Calculated properties

Calculations on W(NtBu)2(NMe2)2 adsorbed on TiN(111), with a full layer of O in the places of the next N, and H on one O in three (coverage 0.62 per nm², intact) with r2SCAN+rVV10 (remark: an idealized termination; at best metastable, as a reacted form is lower in r2SCAN+rVV10) yield a Bader charge on the adsorbate (net, positive for electron loss) of 0.10 e and an adsorbate-induced work function change of -0.54 eV.

With r2SCAN+rVV10, we obtain for WCl5 adsorbed on fluorinated monoclinic HfO2(001), with 7.6 bridging F per nm² (coverage 0.95 per nm², intact) (remark: one of several forms of this termination; the surface is metastable, as it has a lower form) a Bader charge on the adsorbate (net, positive for electron loss) of -0.12 e, a VL shift upon adsorption of 0.29 eV and an absolute Hirshfeld spin moment of the adsorbate of 0.98 μB.

Calculations on Mo(NH2)Br4 adsorbed on Mo/N-terminated β-Mo2N(001) with rev-vdW-DF2 yield a Bader charge on the adsorbate (net) of -1.18 e, a work-function difference between the surface with and without the adsorbate, one adsorbate per 1.08 nm² of 1.10 eV and an upper end of the adsorbate's harmonic vibrational spectrum of 3398 1/cm.

With r2SCAN+rVV10, we obtain for BiMe3 adsorbed on α-cristobalite SiO2(101) with 4.9 single silanols per nm² (coverage 0.61 per nm², intact) a Bader charge on the adsorbate (net, positive for electron loss) of 0.03 e and a VL shift upon adsorption of -0.13 eV.

With rev-vdW-DF2, we obtain for adsorbed cyclo-C(CH3)(NCH3)N(CH3)SiH on the (111) surface of iridium (remark: a bond is so stretched that an adsorbate may be little more than its pieces; some starts fell apart, so it may be short-lived) a Bader charge on the adsorbate (net) of 0.72 e, a work-function difference between the surface with and without the adsorbate, one adsorbate per 1.03 nm² of -1.48 eV and an upper end of the adsorbate's harmonic vibrational spectrum of 3047 1/cm.

With rev-vdW-DF2, we obtain for CHOH/Mo(321) a Bader charge on the adsorbate (net) of -0.78 e, a work-function difference between the surface with and without the adsorbate, one adsorbate per 1.11 nm² of 0.01 eV and an upper end of the adsorbate's harmonic vibrational spectrum of 3187 1/cm.

Calculations on Rh(acac)(CO)2 adsorbed on Rh(111) precovered with 10.2 O per nm² (1.57 nm² cell, acac: acetylacetonate) with rev-vdW-DF2 yield a Bader charge on the adsorbate (net) of 0.31 e, a change in work function due to adsorption of -0.76 eV and an upper end of the adsorbate's harmonic vibrational spectrum of 3104 1/cm.

With r2SCAN+rVV10, we obtain for SbEt3 adsorbed on hydroxylated α-Al2O3(0001), with 15.3 bridging OH per nm² (coverage 0.73 per nm², intact) a Bader charge on the adsorbate (net, positive for electron loss) of 0.04 e and a VL shift upon adsorption of -0.10 eV.

With rev-vdW-DF2, we obtain for CH2C(C)CHC on the (0001) surface of ruthenium precovered with 9.8 oxygen atoms per nm² (1.02 nm² cell) (remark: the layer rearranges into a higher form than its reference, and a lower one may exist) a Bader charge on the adsorbate (net) of -0.67 e, a change in work function due to adsorption of -0.78 eV and an upper end of the adsorbate's harmonic vibrational spectrum of 3154 1/cm.

Calculations on Mo(CO)4 adsorbed on Si-terminated tetragonal MoSi2(112) with rev-vdW-DF2 (remark: some starts fell apart, so it may be short-lived) yield a Bader charge on the adsorbate (net) of -1.74 e, a work-function difference between the surface with and without the adsorbate, one adsorbate per 1.24 nm² of 0.35 eV and an upper end of the adsorbate's harmonic vibrational spectrum of 1997 1/cm.

Calculations on TaH(ads) on TaSi2(10-12) with Si termination with rev-vdW-DF2 (remark: the surface itself rearranges) yield a Bader charge on the adsorbate (net) of 0.22 e, a work-function difference between the surface with and without the adsorbate, one adsorbate per 1.53 nm² of -0.28 eV and an upper end of the adsorbate's harmonic vibrational spectrum of 1340 1/cm.

With r2SCAN+rVV10, we obtain for adsorbed ClF3 on β-Si3N4(0001) terminated with 6.0 F plus 6.0 NH per nm² (coverage 0.67 per nm², intact) a Bader charge on the adsorbate (net, positive for electron loss) of -0.01 e and a VL shift upon adsorption of -0.02 eV.

With rev-vdW-DF2, we obtain for atomic Al adsorbed on Al/Ni-terminated NiAl(110) precovered with 12.8 Al per nm² (0.94 nm² cell) a Bader charge on the adsorbate (net) of -0.01 e, a change in work function due to adsorption of -0.22 eV and an upper end of the adsorbate's harmonic vibrational spectrum of 264 1/cm.

With r2SCAN+rVV10, we obtain for EtOH adsorbed on bare Co(0001) (coverage 1.19 per nm², intact) a Bader charge on the adsorbate (net, positive for electron loss) of 0.00 e, an adsorbate-induced work function change of -1.18 eV and an absolute Hirshfeld spin moment of the adsorbate of 0.03 μB.

With r2SCAN+rVV10, we obtain for InCp adsorbed on bare Cu(111) (coverage 1.14 per nm², intact) a Bader charge on the adsorbate (net, positive for electron loss) of 0.34 e and an adsorbate-induced work function change of -0.82 eV.

Calculations on SiH2(NHtBu)2 adsorbed on bare Si(100), with buckled dimers (p(2×2)) (coverage 0.42 per nm², intact) with r2SCAN+rVV10 (remark: at best metastable, as a reacted form is lower in r2SCAN+rVV10) yield a Bader charge on the adsorbate (net, positive for electron loss) of -0.09 e and a VL shift upon adsorption of -0.80 eV.

With rev-vdW-DF2, we obtain for SiFN(CH3)2(ads) on TiSi2(021) (C49 structure, Si termination, a < c < b) a Bader charge on the adsorbate (net) of -0.40 e, a work-function difference between the surface with and without the adsorbate, one adsorbate per 1.36 nm² of -0.60 eV and an upper end of the adsorbate's harmonic vibrational spectrum of 3018 1/cm.

With r2SCAN+rVV10, we obtain for HNMe2 adsorbed on AlN(0001), with NH2 on three in four of the top Al atoms and NH3 on the rest (coverage 1.00 per nm², intact) (remark: the slab has an unscreened polarization field) a Bader charge on the adsorbate (net, positive for electron loss) of 0.03 e and a VL shift upon adsorption of -0.41 eV.

Calculations on NF3 adsorbed on bare rutile-phase TiO2(110) (coverage 0.87 per nm², intact) with r2SCAN+rVV10 yield a Bader charge on the adsorbate (net, positive for electron loss) of 0.01 e and a VL shift upon adsorption of -0.22 eV.

With rev-vdW-DF2, we obtain for CHCHCHC* on Si-terminated TiSi(210) (cell axes b < c < a) a Bader charge on the adsorbate (net) of -2.21 e, a work-function difference between the surface with and without the adsorbate, one adsorbate per 0.97 nm² of -0.38 eV and an upper end of the adsorbate's harmonic vibrational spectrum of 3066 1/cm.

Calculations on PO on Al/Ir-terminated IrAl(110) with rev-vdW-DF2 yield a Bader charge on the adsorbate (net) of -0.60 e, a work-function difference between the surface with and without the adsorbate, one adsorbate per 1.02 nm² of 0.17 eV and an upper end of the adsorbate's harmonic vibrational spectrum of 833 1/cm.